{"formula": "SiH3(NMe2) adsorbed on fluorinated bixbyite In2O3(111), with 10.1 F per nm²", "case": "coverage 0.56 per nm², intact", "xc": "RPBE-D3//r2SCAN+rVV10", "remark": "not checked against measurements; one of several forms of this termination", "binding energy to the surface (negative if bound) [eV]": -0.98}
{"formula": "amorphous phase of In-Ga-Zn-O with 5:1:3 cation stoichiometry", "case": "Zn atom (bonded to 4 O; 2.63 Å from the defect) at an O vacancy (charge +2; the missing O was bonded to 2 In and 2 Zn; nearest metals Zn at 2.4 Å, In at 2.6 Å, Zn at 2.6 Å, In at 2.7 Å and In at 3.3 Å)", "xc": "HSE06 on r2SCAN geometries", "remark": "such values missed their lab check; a learned potential made the glass; includes a lasting rearrangement of the glass", "nuclear quadrupole coupling constant C_Q of ⁶⁷Zn [MHz]": 26.1}
{"formula": "thermal ALD of Ni2Si on Ni-terminated δ-Ni2Si(100) (axes b < a < c) from Ni(Me-amd)2, then Si3H8", "case": "doses: 10 Pa for 2 s then 100 Pa for 10 s, with 5 s purges, Me-amd: N,N'-dimethylacetamidinate", "xc": "a mean-field microkinetic model on rev-vdW-DF2 (worse than guessing on published processes)", "remark": "this model missed its lab check; growth from the precursor alone may be false; the precursor already loosens a ligand as it lands; the model has no sink for the precursor's carbon, so any that stays limits growth; saturation is unsure, as dense layers rebuild the surface; by-products leave only because the model's crowding weakens their binding; unlimited, CVD-like growth from an endless supply of gas, off the film's composition, with solid Si3N4 favoured", "net growth per cycle (GPC) of Ni at 100 °C [atoms/nm²]": 560, "net growth per cycle (GPC) of Si at 100 °C [atoms/nm²]": 1100}
{"formula": "tetragonal SrTiO3", "sg": "I4/mcm", "case": "Cr on Ti's site, charge +1, spin 1/2, about C1 symmetry, nucleus: O with 1 Cr at 1.76 Å, 1 Ti at 2.26 Å and 3 Sr at 2.60 to 2.80 Å, 1.76 Å from the atom with the most spin", "xc": "HSE06 hybrid DFT", "remark": "some of the distortion may be the host's own", "spin-up minus spin-down p occupation in the atom's PAW sphere [electrons]": -0.069}